- β-Si3N4(0001) with NH2 at 6.0 × 10¹⁴ cm⁻² and NH at 6.0 × 10¹⁴ cm⁻², reaction N-H* + SnCl4 → N-SnCl3* + HCl (first ligand exchange), 1.50 nm² cell: r2SCAN+rVV10 (remark: not checked against measurements) E(pre-reaction complex) − E(surface) − E(gas-phase reactant) -1.19 eV, reaction energy after byproduct desorption, relative to the separated reactants 0.17 eV, ΔE_rxn from separated reactants to products still adsorbed on the surface 0.07 eV, volatile by-product desorption energy 0.10 eV
- OH-terminated α-cristobalite SiO2(101), 4.9 single SiOH/nm², reaction O-H* + MnCp2 → O-Mn(C5H5)* + CpH (first ligand exchange), 1.63 nm² cell: HSE06-D3(BJ)//r2SCAN+rVV10 (remark: not checked against measurements) adsorption energy before reaction, E(adsorbed) − E(separated) -0.56 eV, net reaction energy including product desorption, from separated reactants to separated products -0.49 eV, energy of the separated products relative to the separated reactants, at the best site found -0.69 eV, reaction energy to the adsorbed product state, referenced to the separated reactants, before desorption -1.12 eV, energy of desorption of the gaseous product 0.63 eV
- Si(110), with one H on each top Si atom, etch step (*Si)(*SiH)2SiBr + HCl(g) → (*Si)(*SiH)SiBrCl + *SiH2 (HCl breaking the Si-Si chain bond), 1.25 nm² cell: r2SCAN+rVV10 (remark: not checked against measurements) E_ads = E(surface + reactant) − E(surface) − E(reactant) -0.20 eV, energy of the product state with respect to the non-interacting reactants 1.05 eV
- Ge(110) surface with each topmost Ge atom bonded to one H atom, etch step (*Ge)(*GeH)2Ge• + XeF2(g) → (*Ge)(*GeH)2GeF + XeF(g) (the dangling bond taking F from XeF2), 1.36 nm² cell: HSE06-D3(BJ)//r2SCAN+rVV10 (remark: not checked against measurements) E_ads = E(surface + reactant) − E(surface) − E(reactant) -0.31 eV
- H-covered (000-1) surface of GaN, reaction SiH2Cl2(g) + H* → SiH2Cl* + HCl(g) (exchange with a surface group; the molecule's Cl atom bonds to the surface group's H atom, and the rest of the molecule stays on the surface) at a surface N atom, H on three top atoms in four, 1.05 nm² cell: RPBE//r2SCAN+rVV10 (remark: not checked against measurements) adsorption energy before reaction, E(adsorbed) − E(separated) -0.51 eV, net reaction energy including product desorption, from separated reactants to separated products 0.82 eV
- bare (110) surface of InAs, etch step CHF3(g) → CHF2 (on 1 As) + F (on 1 In) (CHF3 breaking its C-F bond), 1.57 nm² cell: HSE06-D3(BJ)//r2SCAN+rVV10 (remark: not checked against measurements) E_ads = E(surface + reactant) − E(surface) − E(reactant) -0.28 eV, energy of the product state with respect to the non-interacting reactants -0.35 eV
- bare W(110) surface, reaction TiCl4 → TiCl3* + Cl* (dissociative adsorption), 1.13 nm² cell: rev-vdW-DF2//r2SCAN+rVV10 (remark: not checked against measurements; a more strongly bound state lies off this path) adsorption energy before reaction, E(adsorbed) − E(separated) -3.18 eV
- hydroxylated α-Al2O3(0001), with 15.3 bridging OH per nm², reaction O-H* + Sn(iPr)(NMe2)3 → O-Sn(iPr)(NMe2)2* + HNMe2 (first ligand exchange), 1.37 nm² cell: HSE06-D3(BJ)//r2SCAN+rVV10 (remark: not checked against measurements) E(pre-reaction complex) − E(surface) − E(gas-phase reactant) -1.41 eV, reaction energy after byproduct desorption, relative to the separated reactants -1.36 eV, E(separated products) − E(separated reactants) at the best site found -1.55 eV, ΔE_rxn from separated reactants to products still adsorbed on the surface -0.68 eV
- GaAs(110), with one OH on each top Ga and one H on each top As, reaction O-H* + Hf(NMe2)4 → O-Hf(NMe2)3* + HNMe2 (first ligand exchange), 1.35 nm² cell: HSE06-D3(BJ)//r2SCAN+rVV10 (remark: not checked against measurements; a more strongly bound state lies off this path) adsorption energy before reaction, E(adsorbed) − E(separated) -1.30 eV
- clean (10-10) face of GaN in which one magnesium atom occupies the nearest like surface site sharing no bond with the reaction site, reaction NH3(g) → NH2* + H* (dissociative adsorption; NH2 goes to the Ga atom and H to the N atom) at two bonded surface atoms (bare Ga and bare N), 1.32 nm² cell: HSE06-D3(BJ)//r2SCAN+rVV10 (remark: not checked against measurements; the adsorbed state is at another site) adsorption energy before reaction, E(adsorbed) − E(separated) -1.58 eV
- MoS2 monolayer missing one top S in every 16, etch step SF4(g) → F (on 3 Mo) + SF3 (near the surface, with no covalent bond to it) (SF4 breaking its S-F bond), 1.40 nm² cell: rev-vdW-DF2//r2SCAN+rVV10 (remark: not checked against measurements) E_ads = E(surface + reactant) − E(surface) − E(reactant) -0.30 eV
- clean monoclinic HfO2(-111), reaction NH3 → NH2* + H* (dissociative adsorption), 1.31 nm² cell: rev-vdW-DF2//r2SCAN+rVV10 (remark: not checked against measurements) E(pre-reaction complex) − E(surface) − E(gas-phase reactant) -1.32 eV, ΔE from reactants at infinite separation to product -0.66 eV, energy of reaction from the separated reactants to the product, minimized over the sites tried -1.12 eV
- clean InSb(110) surface, reaction Sb(CH3)3(g) → Sb(CH3)2* + CH3* (dissociative adsorption; Sb(CH3)2 goes to the Sb atom and CH3 to the In atom) at two bonded surface atoms (bare In and bare Sb), 1.80 nm² cell: rev-vdW-DF2//r2SCAN+rVV10 (remark: not checked against measurements) adsorption energy before reaction, E(adsorbed) − E(separated) -0.78 eV, overall reaction energy, from the separated reactants to the product -0.69 eV
- otherwise clean AlN(11-20) surface, reaction H2O(g) + H* → OH* + H2(g) (exchange with a surface group; the molecule's H atom bonds to the surface group's H atom, and the rest of the molecule stays on the surface) at a surface Al atom, 1.07 nm² cell: HSE06-D3(BJ)//r2SCAN+rVV10 (remark: not checked against measurements) E(pre-reaction complex) − E(surface) − E(gas-phase reactant) -2.06 eV, reaction energy after byproduct desorption, relative to the separated reactants -0.48 eV, ΔE_rxn from separated reactants to products still adsorbed on the surface -0.79 eV, volatile by-product desorption energy 0.31 eV
- ZrF4(-111) in the β phase, ligand transfer F* + In(CH3)3 → CH3* + InF(CH3)2, which hands CH3 to a top Zr atom (originally bonded to 6 F), 1.80 nm² cell: rev-vdW-DF2//r2SCAN+rVV10 (remark: not checked against measurements; a ligand has nearly transferred in the adsorbed state) E_ads of the reactant prior to reaction (more negative = stronger binding) -0.65 eV
- hydroxylated wurtzite ZnO(0001), with 5.6 bridging OH per nm², reaction OH* + MeOH → OMe* + H2O (surface group's replacement), 1.08 nm² cell: r2SCAN+rVV10 (remark: not checked against measurements; the polar slab has an unscreened field) adsorption energy before reaction, E(adsorbed) − E(separated) -1.03 eV, energy of the separated products relative to the separated reactants, at the best site found -0.08 eV